Simulation summary

| Crystal | Symmetry | System | Functional | Result |
|---|---|---|---|---|
| CoNb11As4Te12 | Pm | (001) face, slab: large | BEEF-vdW, on RPBE's structures | N adsorption energy (BEEF-vdW) -0.26 eV |
| Fe2CoIr | Fm-3m | (110) surface, slab: large | BEEF-vdW, on RPBE's structures | N adsorption energy (BEEF-vdW) -0.13 eV; O adsorption energy (BEEF-vdW) -0.56 eV; BEEF-vdW adsorption energy difference (N minus O) 0.44 eV |
| AlTi2Nb26S48 | P-31m | (0001) surface, slab: large | BEEF-vdW, on RPBE's structures | N adsorption energy (BEEF-vdW) -0.25 eV |